Simulation summary

At the DFT-r2SCAN level, rhombohedral Sc$_3$Pd$_4$Ag (R$\bar{3}$m) shows a modulus of rigidity of 24.7 GPa, a Young's modulus of 69.5 GPa, a Poisson's ratio of 0.41, a theoretical density of 8.05 g cm⁻³, a modulus of hydrostatic compression of 124 GPa and a universal anisotropy factor A$_U$ of 5.5.

According to DFT-r2SCAN, Nb4Zn5 (I4/mmm) has a modulus of rigidity of 27.3 GPa, a Young's modulus of 76.6 GPa, a Poisson's ratio of 0.41, a theoretical density of 8.04 g cm⁻³, a modulus of hydrostatic compression of 132 GPa and a universal anisotropy factor A$_U$ of 7.0.

According to DFT-r2SCAN, FeNiRhPd (Pmmm) has a modulus of rigidity of 87.8 GPa, a Young's modulus of 230 GPa, a Poisson's ratio of 0.31, a theoretical density of 10.3 g cm⁻³, a modulus of hydrostatic compression of 205 GPa and a universal anisotropy factor A$_U$ of 1.9.

According to DFT-r2SCAN, ν-SmBO$_3$ has a modulus of rigidity of 46.3 GPa, a Young's modulus of 118 GPa, a Poisson's ratio of 0.27, a theoretical density of 5.91 g cm⁻³, a modulus of hydrostatic compression of 40.9 GPa and a universal anisotropy factor A$_U$ of 8.5.

At the r2SCAN+U level, tetragonal Ni$_4$GeVO$_8$ (I$\bar{4}$m2) shows a modulus of rigidity of 79.0 GPa, a Young's modulus of 210 GPa, a Poisson's ratio of 0.33, a theoretical density of 5.73 g cm⁻³, a modulus of hydrostatic compression of 203 GPa and a universal anisotropy factor A$_U$ of 0.17.

According to DFT-r2SCAN, cubic Ba$_2$BiPtO$_6$ (Fm$\bar{3}$m) has a modulus of rigidity of 67.1 GPa, a Young's modulus of 160 GPa, a Poisson's ratio of 0.19, a theoretical density of 8.57 g cm⁻³, a modulus of hydrostatic compression of 85.8 GPa and a universal anisotropy factor A$_U$ of 0.46.

At the DFT-r2SCAN level, monoclinic Sr$_2$CaNpO$_6$ (P2$_1$/c) shows a modulus of rigidity of 52.7 GPa, a Young's modulus of 136 GPa, a Poisson's ratio of 0.29, a theoretical density of 6.05 g cm⁻³, a modulus of hydrostatic compression of 111 GPa and a universal anisotropy factor A$_U$ of 0.12.

According to DFT-r2SCAN, orthorhombic La$_2$PdZn$_5$ (Cmcm) has a modulus of rigidity of 22.4 GPa, a Young's modulus of 61.1 GPa, a Poisson's ratio of 0.36, a theoretical density of 7.25 g cm⁻³, a modulus of hydrostatic compression of 73.9 GPa and a universal anisotropy factor A$_U$ of 1.9.

At the DFT-r2SCAN level, Cu2Zn (Cmmm) shows a modulus of rigidity of 48.1 GPa, a Young's modulus of 130 GPa, a Poisson's ratio of 0.35, a theoretical density of 8.81 g cm⁻³, a modulus of hydrostatic compression of 143 GPa and a universal anisotropy factor A$_U$ of 2.9. In experiments on Cu2Zn (phase not stated), the Young's modulus is 99.665 GPa (transverse vibrations).

At the r2SCAN+rVV10 level, orthorhombic La$_2$CuTe (Cmcm) shows a modulus of rigidity of 23.4 GPa, a Young's modulus of 61.6 GPa, a Poisson's ratio of 0.32, a theoretical density of 6.67 g cm⁻³, a modulus of hydrostatic compression of 55.6 GPa and a universal anisotropy factor A$_U$ of 1.3.

At the DFT-r2SCAN level, TiRhPtZn (I-4m2) shows a modulus of rigidity of 85.9 GPa, a Young's modulus of 227 GPa, a Poisson's ratio of 0.32, a theoretical density of 12 g cm⁻³, a modulus of hydrostatic compression of 212 GPa and a universal anisotropy factor A$_U$ of 0.91.

According to DFT-r2SCAN, Sc2Ru4GaAl (P4/mmm) has a modulus of rigidity of 73.9 GPa, a Young's modulus of 195 GPa, a Poisson's ratio of 0.32, a theoretical density of 8.31 g cm⁻³, a modulus of hydrostatic compression of 181 GPa and a universal anisotropy factor A$_U$ of 0.01.

At the r2SCAN+U level, trigonal FeInF$_6$ (P$\bar{3}$1c) shows a modulus of rigidity of 31.9 GPa, a Young's modulus of 77.4 GPa, a Poisson's ratio of 0.21, a theoretical density of 4.51 g cm⁻³, a modulus of hydrostatic compression of 41.7 GPa and a universal anisotropy factor A$_U$ of 1.7.

At the r2SCAN+rVV10 level, tetragonal MgAg₂SiTe₄ (I4̄2m, no. 121) shows a modulus of rigidity of 13.5 GPa, a Young's modulus of 37.0 GPa, a Poisson's ratio of 0.37, a theoretical density of 5.25 g cm⁻³, a modulus of hydrostatic compression of 46.3 GPa and a universal anisotropy factor A$_U$ of 0.70.

According to DFT-r2SCAN, tetragonal Ba$_5$B$_4$TeO$_{14}$ (P4/mnc) has a modulus of rigidity of 33.8 GPa, a Young's modulus of 88.5 GPa, a Poisson's ratio of 0.31, a theoretical density of 5.22 g cm⁻³, a modulus of hydrostatic compression of 75.8 GPa and a universal anisotropy factor A$_U$ of 0.35.

According to r2SCAN+rVV10, triclinic C$_9$H$_5$N$_3$S (P$\bar{1}$) has a modulus of rigidity of 6.0 GPa, a Young's modulus of 15.7 GPa, a Poisson's ratio of 0.30, a theoretical density of 1.61 g cm⁻³, a modulus of hydrostatic compression of 11.8 GPa and a universal anisotropy factor A$_U$ of 6.8.

According to DFT-r2SCAN, tetragonal NbCo$_2$Ru (P4/mmm) has a modulus of rigidity of 116 GPa, a Young's modulus of 294 GPa, a Poisson's ratio of 0.27, a theoretical density of 9.85 g cm⁻³, a modulus of hydrostatic compression of 210 GPa and a universal anisotropy factor A$_U$ of 0.70.

According to DFT-r2SCAN, orthorhombic Ba$_4$ZnAl$_3$ (Pmm2) has a modulus of rigidity of 11.3 GPa, a Young's modulus of 29.1 GPa, a Poisson's ratio of 0.29, a theoretical density of 3.91 g cm⁻³, a modulus of hydrostatic compression of 23.2 GPa and a universal anisotropy factor A$_U$ of 2.6.

According to DFT-r2SCAN, Ti2Fe12P7 (P-6) has a modulus of rigidity of 114 GPa, a Young's modulus of 281 GPa, a Poisson's ratio of 0.24, a theoretical density of 6.82 g cm⁻³, a modulus of hydrostatic compression of 179 GPa and a universal anisotropy factor A$_U$ of 0.05.

According to DFT-r2SCAN, monoclinic CuZnAuF$_6$ (C2/c) has a modulus of rigidity of 18.7 GPa, a Young's modulus of 51.2 GPa, a Poisson's ratio of 0.37, a theoretical density of 6.13 g cm⁻³, a modulus of hydrostatic compression of 55.6 GPa and a universal anisotropy factor A$_U$ of 2.3.

According to r2SCAN+rVV10, CrV2Se6 (C2/m) has a modulus of rigidity of 19.8 GPa, a Young's modulus of 50.5 GPa, a Poisson's ratio of 0.28, a theoretical density of 5.56 g cm⁻³, a modulus of hydrostatic compression of 32.8 GPa and a universal anisotropy factor A$_U$ of 3.5.

According to r2SCAN+U, Ni5Sb(PO4)6 (R3) has a modulus of rigidity of 50.3 GPa, a Young's modulus of 130 GPa, a Poisson's ratio of 0.29, a theoretical density of 3.81 g cm⁻³, a modulus of hydrostatic compression of 104 GPa and a universal anisotropy factor A$_U$ of 0.08.

According to DFT-r2SCAN, Mg2Ag4Au3 (C2/m) has a modulus of rigidity of 33.1 GPa, a Young's modulus of 90.0 GPa, a Poisson's ratio of 0.36, a theoretical density of 11.4 g cm⁻³, a modulus of hydrostatic compression of 106 GPa and a universal anisotropy factor A$_U$ of 1.3.

According to DFT-r2SCAN, orthorhombic ScIrAl$_2$ (Cmcm) has a modulus of rigidity of 51.9 GPa, a Young's modulus of 136 GPa, a Poisson's ratio of 0.31, a theoretical density of 7.02 g cm⁻³, a modulus of hydrostatic compression of 121 GPa and a universal anisotropy factor A$_U$ of 0.90.